{"compound": "Hf₂GaC", "space_group": "#194", "system": "element: Ga", "method": "r2SCAN, harmonic", "RMS displacement of Ga along one axis at 298 K (r2SCAN) [Å]": 0.105}